Simulation summary

harmonic transition-state theory on rev-vdW-DF2 predicts that the ethyl-to-ethylidene step CpRu(CO)2Et* → CpRu(CO)2(CHCH3)* + H* on Ru(0001) with a precoverage of 3.1 C2H5 per square nanometre (surface cell area 1.59 nm²) (remark: this method missed its lab check on clean surfaces' barriers; the barrier may be too high, as the path starts above the reactants' lowest state; any barrier to entering the layer is left out; may be too fast, as any rise to the separated fragments isn't counted) has a log₁₀ of the reaction probability per gas-surface collision at 300 °C, without blocking by the layer of 0.0.
harmonic transition-state theory on r2SCAN+rVV10//rev-vdW-DF2 gives HCOOH(ads) → HCO(ads) + OH(ads) on Mo(110) at an acac precoverage of 2.3 nm⁻² (1.75 nm² cell, acac: acetylacetonate) (remark: the same calculation in rev-vdW-DF2 missed its lab check on clean surfaces' barriers; the layer has a lower arrangement that the search missed; any barrier to entering the layer is left out) a log₁₀ of the reaction probability per gas-surface collision at 300 °C, without blocking by the layer of 0.0.
harmonic transition-state theory on optB88-vdW//rev-vdW-DF2 gives the reaction Rh(acac)(cod)* → Rh(acac)* + cod* on Rh(111) precovered with 5.7 NH per nm² (1.57 nm² cell, acac: acetylacetonate, cod: 1,5-cyclooctadiene) (remark: the same calculation in rev-vdW-DF2 missed its lab check on clean surfaces' barriers; any barrier to entering the layer is left out; only an estimate, as no saddle converged; may be too fast, as any rise to the separated fragments isn't counted) a log₁₀ of the reaction probability per gas-surface collision at 300 °C, without blocking by the layer of -6.8.
harmonic transition-state theory on rev-vdW-DF2 gives the reaction Ir(cod)(Cp)* → Ir(cod)* + (Cp)* on Ir(111) precovered with 7.4 O per nm² (1.61 nm² cell, cod: 1,5-cyclooctadiene) (remark: this method missed its lab check on clean surfaces' barriers; any barrier to entering the layer is left out; DFT didn't follow the whole path; may be too fast, as any rise to the separated fragments isn't counted) a log₁₀ of the reaction probability per gas-surface collision at 300 °C, without blocking by the layer of -7.6.